Simulation summary

r2SCAN meta-GGA gives Ca₃RuInP₄ [Cc, no. 9] a net magnetic moment of 0.0 μB/atom.
r2SCAN meta-GGA predicts that Al₂SiO₅ [Cmc2₁, no. 36] has a net magnetic moment of 0.0 μB/atom.
r²SCAN+U predicts that BaTi₂O₄ [P2₁/m, no. 11] has a net magnetic moment of 0.0 μB/atom.
r²SCAN+rVV10 gives MgTi3Se6 [P21/m] (remark: the magnetic order is undecided) a net magnetic moment of 0.2 μB/atom.
r²SCAN+U+rVV10 gives MnFeO₂(OH) [Cmc2₁, no. 36] a net magnetic moment of 0.0 μB/atom.
r2SCAN meta-GGA predicts that Be₄ZrN₄ [I4/m, no. 87] has a net magnetic moment of 0.0 μB/atom.
r²SCAN+rVV10 predicts that lithium bismuthate (LiBiO₃) [Pccn, no. 56] has a net magnetic moment of 0.0 μB/atom.
r2SCAN meta-GGA predicts that ordered Co₃Ge₀.₅Si₀.₅ [P4/mmm, no. 123] has a net magnetic moment of 1.1 μB/atom.